DFT-r2SCAN gives Ni3SiH (Pm-3m) a D_calc of 7.72 g/cm^3, an energy relative to the most stable decomposition products of 46 meV per atom, an E_coh per atom of 4.50 eV atom⁻¹ and a N(EF) of 0.72 per eV per atom.

r2SCAN+U gives CoMn2OsO6 (P2_1/c) a D_calc of 7.14 g/cm^3, an energy relative to the most stable decomposition products of 91 meV per atom and a N(EF) of 0.11 per eV per atom.